Simulation summary

Compound & Case & Functional & Remark & Result \\
\hline
bare RuAl(110) & C atom (bonded to 3 H and N; C-N 1.44 Å; one of 2 alike) of intact adsorbed Ti(NMe2)4, coverage 1.00 per nm² & RPBE ΔSCF on r²SCAN+rVV10 geometries & its lab check passed, but had no case like this & C 1s core-electron binding energy (CEBE) from EF on a scale anchored to one measured line 285.41 eV \\
clean Mo(110) surface & C atom (bonded to 2 C and S, and to Mo of the surface) of intact adsorbed PhSH, coverage = 0.89/nm2 & RPBE ΔSCF on r²SCAN+rVV10 geometries & its lab check passed, but had no case like this; at best metastable, as a reacted form is lower & C 1s core-electron binding energy (CEBE) from EF on a scale anchored to one measured line 284.73 eV \\
OH-terminated α-cristobalite SiO₂(101) bearing 4.9 single Si–OH groups per square nanometer & C atom (in a molecule with no bond to the surface; bonded to 3 H and C; one of 2 alike) of intact adsorbed acetylacetone (enol), coverage = 0.61/nm2 & HSE06 ΔSCF on r²SCAN+rVV10 geometries & its lab check passed, but had no case like this & binding energy Eb of the carbon 1s level with respect to the vacuum level of the surface without adsorbates (calibrated to one measured line) 290.91 eV \\
bare Si(100), with buckled dimers (p(2×2)) & C atom (in C9H17HfN2; bonded to 3 H and N; one of 4 alike) of the adsorbed product of the step HfCp(NMe2)3 → Hf(C5H5)(NMe2)2* + NMe2*, coverage 0.85 per nm² & HSE06 ΔSCF on r²SCAN+rVV10 geometries & its lab check passed, but had no case like this; the product may have lower forms & binding energy Eb of the carbon 1s level with respect to the vacuum level of the surface without adsorbates (calibrated to one measured line) 290.76 eV \\
a-Al₂O₃ (7.2 OH/nm²) & C atom (bonded to 3 H and Si; one of 3 alike) of intact adsorbed SiMe3F, coverage = 0.90/nm2 & r²SCAN ΔSCF on r²SCAN+rVV10 geometries & its lab check passed, but had no case like this; one small patch, and a learned potential made the glass; the surface is metastable, as it has a lower form & binding energy Eb of the carbon 1s level with respect to the vacuum level of the surface without adsorbates (calibrated to one measured line) 289.95 eV \\
0.25 ML O(hcp)/Ru(0001)-(2×2) & C atom (in CO; bonded to O, and to Ru of the surface) of reacted W(CO)6 (split into C5O5W (on Ru) and CO (on Ru)), coverage = 0.99/nm2 & RPBE ΔSCF on r²SCAN+rVV10 geometries & its lab check passed, but had no case like this; other products may be lower & C 1s core-electron binding energy (CEBE) from EF on a scale anchored to one measured line 285.47 eV \\
Ir(111) slab with a p(2×2) array of O adatoms in threefold fcc positions (¼ monolayer) & C atom (bonded to 3 H and C) of intact adsorbed EtSH, coverage = 0.98/nm2 & PBEsol ΔSCF on r²SCAN+rVV10 geometries & its lab check passed, but had no case like this; the hole is probably overscreened in this small cell & C 1s core-electron binding energy (CEBE) from EF on a scale anchored to one measured line 285.16 eV \\
nitrogen-containing SiO₂ on the ±(0001) surfaces of 4H-SiC & mean line of the regular C atoms inside the 4H-SiC in a stack & PBEsol ΔSCF on HSE06 geometries & one small model of the interface & binding-energy separation between the C 1s core level and the 4H-SiC VBM (calibrated with one measured line) 282.26 eV \\
bare Cu(111) & C atom (bonded to 3 H and Si; one of 2 alike) of intact adsorbed SiMe2(NMe2)2, coverage 1.14 per nm² & r²SCAN ΔSCF on r²SCAN+rVV10 geometries & its lab check passed, but had no case like this; the hole is probably overscreened in this small cell & C 1s core-electron binding energy (CEBE) from EF on a scale anchored to one measured line 284.73 eV \\
bare NiAl(110) & C atom (bonded to 2 H, C and S) of intact adsorbed BuSH, coverage 1.08 per nm² & RPBE ΔSCF on r²SCAN+rVV10 geometries & its lab check passed, but had no case like this & C 1s core-electron binding energy (CEBE) from EF on a scale anchored to one measured line 285.21 eV \\
bare, unpassivated (1̄11) surface of the monoclinic polymorph of ZrO₂ & C atom (in C2H6N; bonded to 3 H and N; one of 2 alike) of the adsorbed product of the step Hf(NMe2)4 → Hf(NMe2)3* + NMe2*, coverage = 0.75/nm2 & PBEsol ΔSCF on r²SCAN+rVV10 geometries & its lab check passed, but had no case like this; the product may have lower forms & binding energy Eb of the carbon 1s level with respect to the vacuum level of the surface without adsorbates (calibrated to one measured line) 289.82 eV \\
clean W(110) surface & C atom (bonded to 3 C and Ru; one of 2 alike) of intact adsorbed tricarbonyl(2,3-dimethylbutadiene)ruthenium, coverage = 0.88/nm2 & RPBE ΔSCF on r²SCAN+rVV10 geometries & its lab check passed, but had no case like this; at best metastable, as a reacted form is lower; a charge-transfer final state, so the main line may lie higher & C 1s core-electron binding energy (CEBE) from EF on a scale anchored to one measured line 284.96 eV \\
bare a-InGaZnO₄ surface & C atom (in C5H5Mg; bonded to H and 2 C) of reacted MgCp2 (split into C5H5Mg (on O and Zn) and C5H5 (on In)), coverage = 0.86/nm2 & HSE06 ΔSCF on r²SCAN+rVV10 geometries & its lab check passed, but had no case like this; one small patch, and a learned potential made the glass; other products may be lower & binding energy Eb of the carbon 1s level with respect to the vacuum level of the surface without adsorbates (calibrated to one measured line) 289.97 eV \\
gaseous bis(dimethylamino)dimethylsilane (SiMe2(NMe2)2) & C atom (bonded to 3 H and N; one of 4 alike), molecule in vacuo & HSE06 ΔSCF on r²SCAN+rVV10 geometries & - & C 1s photoelectron peak position on a vacuum-referenced binding-energy scale calibrated with one experimental line 291.01 eV; carbon 1s core-electron binding energy shift (ΔCEBE) from C bonded to 4 H in gaseous CH₄ 0.17 eV \\
gaseous (N,N'-diisopropylacetamidinato)copper dimer ([Cu(iPr-amd)]2) & C atom (bonded to 3 H and C; C-C 1.53 Å; one of 8 alike), isolated molecule & HSE06 ΔSCF on r²SCAN+rVV10 geometries & its lab check passed, but lacked some of these elements & C 1s photoelectron peak position on a vacuum-referenced binding-energy scale calibrated with one experimental line 289.92 eV; carbon 1s core-electron binding energy shift (ΔCEBE) from C bonded to 4 H in gaseous CH₄ -0.92 eV \\
hydroxylated (1̄11) face of monoclinic-phase HfO₂ bearing 2.3 terminal and 2.3 bridging OH groups per square nanometer & C atom (bonded to 3 H, N and Hf) of intact adsorbed Hf(NEtMe)4, coverage = 0.76/nm2 & PBEsol ΔSCF on r²SCAN+rVV10 geometries & its lab check passed, but had no case like this & binding energy Eb of the carbon 1s level with respect to the vacuum level of the surface without adsorbates (calibrated to one measured line) 289.94 eV \\